Calculated properties

Q: What does PBEsol at r²SCAN's lattice give for a vacancy of S next to interstitial H in zinc-blende ZnS (space group F-43m) (charge +1, C2v symmetry)?
A: The mean H–Zn distance over 2 neighbors of the defect H atom in a 64-site cell with one k-point is 1.789 Å.